{"formula": "InAsO4", "sg": "P2/c", "case": "no spin", "lab value": "InAsO4 (phase not stated): formation enthalpy = -233.8 kcal/mol (298 K)", "xc": "r2SCAN+rVV10", "E_f [eV atom⁻¹]": -1.61}
{"formula": "GeIn2PtS5", "sg": "P-1, no. 2", "xc": "r2SCAN+rVV10", "E_f [eV atom⁻¹]": -0.65}